Task: estimate the HSE06 result for V_O with 2 added H near the a-ZrO₂/a-Al₂O₃ interface (0.1 Å into the a-Al₂O₃ from interface 1) (remark: one site in one model; this method missed its lab check).
Answer: isotropic Zr-91 hyperfine coupling of the atom with the most spin (charge state -1) -103.3 MHz